gas-phase dissociative electron attachment e⁻ + WOCl4(PMe3) → WCl4(PMe3) + O⁻; ωB97M-V//ωB97X-D3(BJ) (remark: not checked against measurements); thermochemical threshold at 0 K 3.78 eV
1,3-dimethylimidazol-2-ylidene adsorbed on amorphous Si3N4 with 4.3 NH2 and 4.3 NH per nm², coverage 0.86 per nm², intact; rev-vdW-DF2//r²SCAN+rVV10 (remark: not checked against measurements; one small patch, and a learned potential made the glass; the surface is metastable, as it has a lower form); adsorption energy, defined as E(adsorbate/surface) − E(surface) − E(free adsorbate) -0.84 eV
gas-phase ion-pair formation e⁻ + AlH(OMe)2 → AlH(OMe)⁺ + OCH3⁻ + e⁻; CCSD(T)//ωB97X-D3(BJ) (remark: not checked against measurements); thermochemical threshold at 0 K 10.26 eV
gaseous Mo(PhEt), name: (ethylbenzene)molybdenum; ωB97M-V//ωB97X-D3(BJ); cation relaxation energy (E$_{relaxed}$ − E$_{neutral}$ geometry) -0.01 eV; energy of the optimised anion relative to the vertically formed anion -0.03 eV
interstitial C near the interface of SiO2 on the polar faces of 4H-SiC, 0.6 Å into the amorphous SiO2 from interface 2, the C face, (000-1), of 4H-SiC against SiO2, bonded to 1 C + 2 O at charge +2, bonded to 1 C + 1 H + 1 O + 1 Si at charge -2; hybrid DFT (HSE06) (remark: one site in one model; a metastable level; includes a wider rearrangement of the stack; this method missed its lab check); E(+2/+1) − E$_{V}$ in terms of the 4H-SiC valence band edge 0.96 eV; +2/+1 ionization level below the CBM of 4H-SiC 2.18 eV; E$_{t}$ − E$_{v}$ (+2/+1), a-SiO$_{2}$ 3.28 eV; CTL (+2/+1) depth below the a-SiO$_{2}$ CBM 4.19 eV
CCHCHCHO adsorbed on W(110); RPBE//rev-vdW-DF2 (remark: the same calculation in rev-vdW-DF2 missed its lab check); E$_{form}$ (ref. CH$_{4}$(g), H$_{2}$O(g), H$_{2}$(g)) 4.02 eV
clean (100)-oriented TiN surface, reaction [C5H4N]* + Mo(PhEt)2 → [C5H4N]Mo(PhEt)* + PhEt (Mo(PhEt)2 = bis(ethylbenzene)molybdenum) at a full inhibitor layer of pyridine (bound by pyridine → C5H4N* + ½ H2; 4.5 per nm²), less one molecule per cell,, A = 1.78 nm² per cell; r²SCAN+rVV10 (remark: not checked against measurements; a structure isn't fully relaxed; from a constrained structure, not a true saddle); energy of the transition state with respect to the separated reactants 1.94 eV
free-standing (110) slab of tetragonal (P42/nmc) HfO$_{2}$ with 6 cation layers, 1 adsorbed NH$_{3}$ per face per 26 Å² surface unit cell, indices based on a 3.6 × 3.6 × 5.2 Å unit cell; r²SCAN+rVV10 (remark: not checked against measurements; the film left that phase as it relaxed, and what it became depends on the search); average nearest-neighbour bond length in cation plane 1 counted inwards from the surface (mean of upper and lower faces) 2.115 Å; average nearest-neighbour bond length in cation plane 2 counted inwards from the surface (mean of upper and lower faces) 2.115 Å; average nearest-neighbour bond length in cation plane 3 counted inwards from the surface (mean of upper and lower faces) 2.119 Å